Computed values

With HSE06, we obtain for an interstitial Ni atom in non-crystalline O-La (40 at.% La, balance O) (site-to-site average) (remark: this method missed its lab check; a learned potential made the glass) a vertical level above valence band (charge +3 to +2) of 2.20 eV, a vertical level below conduction band (charge +3 to +2) of 2.57 eV, a vertical level above valence band (charge +2 to +1) of 3.96 eV, a vertical level below conduction band (charge +2 to +1) of 0.81 eV, a vertical level above valence band (charge +1 to +2) of 1.26 eV and a vertical level below conduction band (charge +1 to +2) of 3.51 eV.
With HSE06, we obtain for Ru on Al's site in amorphous AlN (mean over sites) (remark: this method missed its lab check in oxides; a learned potential made the glass; often inside a band) a vertical level above valence band (charge +1 to +2) of -0.29 eV and a vertical level below conduction band (charge +1 to +2) of 3.82 eV.
Calculations on C on the O site in non-crystalline O-Ge (33.3 at.% Ge, balance O) (site-to-site average) with HSE06 (remark: this method missed its lab check; a learned potential made the glass; only 2 of 6 sites gave a value) yield a vertical level above valence band (charge +2 to +1) of 4.26 eV, a vertical level below conduction band (charge +2 to +1) of 1.02 eV, a vertical level above valence band (charge 0 to +1) of 2.58 eV and a vertical level below conduction band (charge 0 to +1) of 2.57 eV.
Calculations on Si on the O site in non-crystalline O-In-Ga-Zn (14.3 at.% In, 14.3 at.% Ga and 14.3 at.% Zn, balance O) (site-to-site average) with HSE06 (remark: this method missed its lab check; a learned potential made the glass; only 1 of 6 sites gave a value) yield a vertical level above valence band (charge 0 to +1) of 1.58 eV and a vertical level below conduction band (charge 0 to +1) of 1.12 eV.
Calculations on a N vacancy in non-crystalline O-Hf-Si-N (18.2 at.% Hf, 18.2 at.% Si and 18.2 at.% N, balance O) (site-to-site average) with HSE06 (remark: this method missed its lab check in oxides; a learned potential made the glass) yield a vertical level above valence band (charge +1 to +2) of 0.87 eV and a vertical level below conduction band (charge +1 to +2) of 3.51 eV.
With HSE06, we obtain for C on the N site in non-crystalline O-Si-N (36.4 at.% Si and 18.2 at.% N, balance O) (site-to-site average) (remark: this method missed its lab check in oxides; a learned potential made the glass; HSE06 spreads holes too much in silica) a vertical level above valence band (charge +1 to 0) of 4.46 eV, a vertical level below conduction band (charge +1 to 0) of 1.07 eV, a vertical level above valence band (charge 0 to -1) of 3.74 eV, a vertical level below conduction band (charge 0 to -1) of 1.71 eV, a vertical level above valence band (charge -1 to 0) of 1.48 eV and a vertical level below conduction band (charge -1 to 0) of 3.98 eV.
Calculations on Cr on the W site in non-crystalline O-W (25 at.% W, balance O) (site-to-site average) with HSE06 (remark: this method missed its lab check; a learned potential made the glass) yield a vertical level above valence band (charge -3 to -2) of 1.18 eV and a vertical level below conduction band (charge -3 to -2) of 2.57 eV.
Calculations on Cu on the Al site in non-crystalline O-Al-Hf (25 at.% Al and 12.5 at.% Hf, balance O) (site-to-site average) with HSE06 (remark: this method missed its lab check; a learned potential made the glass; only 3 of 6 sites gave a value) yield a vertical level above valence band (charge +1 to 0) of 3.06 eV and a vertical level below conduction band (charge +1 to 0) of 2.69 eV.